4H-carborundum, Ga incorporated on the Si sublattice next to S incorporated on the C sublattice (Ga_Si–S_C), 4H polytype, charge 0, spin 1/2, on the hexagonal site of C and the hexagonal site of Si, about C1 symmetry, nucleus: Si with 3 C at 1.83 to 1.84 Å and 1 S at 2.19 Å, with the most spin
functional: PBEsol on HSE06 geometries
remark: may not be the lowest state of this charge; the cell is far too small for this state; sensitive to the k-mesh; the isotropic part lacks core polarization
²⁹Si isotropic hf coupling (Axx + Ayy + Azz)/3: -22.0 MHz
axial component b of the ²⁹Si hyperfine tensor (A∥ = a + 2b): -11.5 MHz